DFT results

α-cristobalite SiO2(101) slab bearing 4.9 single silanols (≡Si-OH) per square nanometer of surface, band of the bend of CH bonded to two C and O (mixed with the umbrella of CH3 bonded to C; 3 modes per cell) at the reacting site after the step O-SiMe3* + [AlMe2(OiPr)]2 → O-Al2Me3(OiPr)2* + SiMe4 (earlier: SiMe3(NMe2) binds at O-H and loses NMe2 as HNMe2), lateral cell size 1.6 nm² by rev-vdW-DF2 (remark: such values missed their lab check in r2SCAN+rVV10; the product may have lower forms) => intensity-weighted centroid of the harmonic frequencies 1327 cm^-1
wurtzite AlN [P63mc], interstitial H next to interstitial N, charge +1, C1 symmetry, local vibrational mode: the 2nd highest of 4, a bend or wag of H across its bond to N by r2SCAN meta-GGA => harmonic vibrational frequency 1554 cm^-1, harmonic vibrational frequency of the deuterated defect (H → D) 1160 cm^-1, harmonic vibrational frequency with the defect's ¹⁴N replaced by ¹⁵N 1551 cm^-1, harmonic frequency with ¹⁵N substituted for ¹⁴N at an N site 1.35 Å from the defect N atom 1550 cm^-1
(2×2)-O/Ru(0001), 0.25 ML in hcp hollow sites, band of the C-C stretch of CH bonded to two C and Pt (mixed with the bend of CH bonded to two C and Pt; the 3rd highest in wavenumber of 4 such; one mode per cell) at the reacting site after the step Pt(MeCp)Me3 → C9H15Pt* + H* (Pt(MeCp)Me3 dissociates at a C-H bond of the ring's methyl), lateral cell size 1.0 nm² by DFT (PBEsol) (remark: such values missed their lab check in r2SCAN+rVV10; the product may have lower forms) => harmonic frequency 1283 cm^-1
bare Ir(111), band of the antisymmetric Ru-O stretch of O bonded to Ir and Ru (one mode per cell) at the reacting site after the step RuO4 → RuO3* + O*, 1.0 nm² cell by DFT (PBEsol) (remark: such values missed their lab check in r2SCAN+rVV10; the product may have lower forms) => harmonic frequency 669 cm^-1
β-Si3N4(0001) with surface densities of 6.0 nm⁻² for NH2 and 6.0 nm⁻² for NH, band of the less bonded N-H stretch of hydrogen-bonded NH2 bonded to Hf and Si (one mode per cell) at the reacting site after the step N-H* + HfCl4 → N-HfCl3* + HCl, lateral cell size 1.5 nm² by DFT (PBEsol) (remark: such values missed their lab check in r2SCAN+rVV10; the product may have lower forms) => harmonic frequency 3369 cm^-1
HfO2 [Pca21], interstitial H next to interstitial H, charge -2, C1 symmetry, local vibrational mode: the 3rd highest of 6 by PBEsol at r2SCAN's lattice => vibrational wavenumber in the harmonic approximation using a cell with 96 sites and a single k point 1351 cm^-1
Si (001) (2×1 phase, H-capped elsewhere), band of the Ge-C stretch of CH3 bonded to Ge (one mode per cell) at the reacting site after the step SiH3CH3(g) → SiH3* + CH3* (at the two atoms of one dimer (bare Ge and bare Ge)), lateral cell size 2.4 nm² by DFT (PBEsol) (remark: the product may have lower forms) => harmonic frequency 562 cm^-1
4H-carborundum, silicon-site scandium complexed with silicon-site magnesium, 4H polytype, charge -1, Cs symmetry, local vibrational mode: the highest of 3, mostly of atoms other than the defect's Mg, in a phonon gap by PBEsol at r2SCAN's lattice (remark: its lab check passed, but had no case like this; the ground state's spin is unsure) => harmonic vibrational frequency 690 cm^-1